{"formula": "amorphous Si3N4, surface groups: 4.3 NH2/nm² + 4.3 NH/nm²", "case": "reaction N-H* + Hf(OiPr)4 → N-Hf(OiPr)3* + iPrOH (Hf(OiPr)4 = tetraisopropoxohafnium), slab cell with a surface area of 2.33 nm²", "xc": "HSE06-D3(BJ)//r²SCAN+rVV10", "remark": "not checked against measurements; its edge-sharing tetrahedra may be unusually reactive; one patch of a glass that a learned potential made; the slab has a lower form", "reaction energy (from the separated reactants to the adsorbed products) [eV]": -1.34, "reaction energy (from the separated reactants to the separated products) [eV]": -0.76, "desorption energy of the gaseous product [eV]": 0.57}
{"formula": "reaction AlCpCl* → AlCl* + (Cp)* on Al/Ir-terminated IrAl(110)", "xc": "RPBE//rev-vdW-DF2", "remark": "this method puts whole depositions too far uphill", "reaction energy (each species adsorbed separately) [eV]": 0.05}
{"formula": "OH-terminated amorphous Al2O3 (7.2 OH nm⁻²)", "case": "reaction O-H* + SiMe(NMe2)3 → O-SiMe(NMe2)2* + HNMe2 (SiMe(NMe2)3 = tris(dimethylamino)(methyl)silane), slab cell with a surface area of 1.11 nm²", "xc": "rev-vdW-DF2//r²SCAN+rVV10", "remark": "not checked against measurements; one patch of a glass that a learned potential made; the gaseous product is hardly bound there; the slab has a lower form", "reaction energy (from the separated reactants to the adsorbed products) [eV]": -0.32}
{"formula": "the reaction cyclo[C(CHCH3)CHCHCHCHCH]* → cyclo[C(CHCH2)CHCHCHCHCH]* + H* on Ru(10-11)", "xc": "optB88-vdW//rev-vdW-DF2", "remark": "not checked against measurements", "reaction energy (each species adsorbed separately) [eV]": -0.42}
{"formula": "dried non-crystalline SiO2 featuring exposed, strained Si sites and free OH groups at an areal density of 1.4 nm⁻²", "case": "reaction GeH4 → GeH3* + H* (opening one of the surface's Si-O bonds), slab cell with a surface area of 1.45 nm²", "xc": "rev-vdW-DF2//r²SCAN+rVV10", "remark": "not checked against measurements; one patch of a glass that a learned potential made; the slab has a lower form", "reaction energy (from the separated reactants to the adsorbed products) [eV]": -0.96}
{"formula": "Co(0001) (clean surface)", "case": "reaction Ru(EtCp)2 → C14H17Ru* + H* (by C-H scission; Ru(EtCp)2 = bis(ethylcyclopentadienyl)ruthenium) at a full inhibitor layer of ethanol (bound by EtOH → C2H5O* + ½ H2; 5.4 per nm²), less one molecule per cell,, slab cell with a surface area of 1.47 nm²", "xc": "rev-vdW-DF2//r²SCAN+rVV10", "remark": "not checked against measurements; the reference layer relaxed to a lower form", "reaction energy (from the separated reactants to the adsorbed products) [eV]": 0.30}
{"formula": "Si(100)-(2×1):H with one H per dimer atom", "case": "reaction Si-H* + Mo(NMe2)4 → Si-Mo(NMe2)3* + HNMe2 (Mo(NMe2)4 = tetrakis(dimethylamido)molybdenum), slab cell with a surface area of 1.18 nm²", "xc": "HSE06-D3(BJ)//r²SCAN+rVV10", "remark": "not checked against measurements", "reaction energy (from the separated reactants to the separated products) [eV]": -0.79}
{"formula": "hydrogenated amorphous silicon nitride (SiN:H) with 20% H (modelled as Si44N62H26)", "case": "reaction Si-H + H2 → Si-H + H2 of one molecule with one Si-H bond, mean over 3 typical bonds", "xc": "PBE0-D3(BJ) on r²SCAN+rVV10 geometries", "remark": "the same calculation in r2SCAN+rVV10 missed its lab check on reaction energies; the glass is a bond-switching model; an exchange, so it measures only a rearrangement of the glass", "reaction energy (from the free gas and the empty glass, with the by-product removed to the gas, negative if favourable) [eV]": 0.00}
{"formula": "conversion of adsorbed BH3 and adsorbed bromine into adsorbed BH2 and adsorbed HBr on Mo(110)", "xc": "optB88-vdW//rev-vdW-DF2", "remark": "not checked against measurements", "reaction energy (each species adsorbed separately) [eV]": 2.39}
{"formula": "the reaction SiF3* → SiF2* + F* on Si-terminated CoSi2(111)", "xc": "rev-vdW-DF2", "remark": "not checked against measurements", "reaction energy (each species adsorbed separately) [eV]": 0.54}
{"formula": "CH3C(CH)NH2* dissociation to CH3C(CH)NH* + H* on the NiAl(110) surface exposing both Al and Ni", "xc": "RPBE//rev-vdW-DF2", "remark": "not checked against measurements", "reaction energy (each species adsorbed separately) [eV]": -0.47}
{"formula": "the reaction Mo((CH3)3CN)2(N(CH3)2)2(NH2)* → Mo((CH3)3CN)2(N(CH3)2)(NH2)* + N(CH3)2* on Mo/N-terminated β-Mo2N(001)", "xc": "r²SCAN+rVV10//rev-vdW-DF2", "remark": "this method puts whole depositions too far uphill", "reaction energy (each species adsorbed separately) [eV]": -1.87}